Compound & Case & Method & Mean F–Ga distance over 2 neighbors of the defect F with the shorter nearest-Ga distance [angstrom] & Average F–Ga bond length (2 bonds) for the defect F atom farther from its nearest Ga [angstrom] \\
\hline
gallium nitride & F–F defect pair (F$_\text{N}$–F$_\text{N}$), q = +2, point group C1 & PBEsol at r²SCAN's lattice & 2.051 & 2.093 \\